First-principles data

## gaseous Ta(NEt)H3⁻, doublet, anion of: (ethylimido)trihydridotantalum
ωB97X-D3(BJ) results
widest H–Ta–N angle: 114 degrees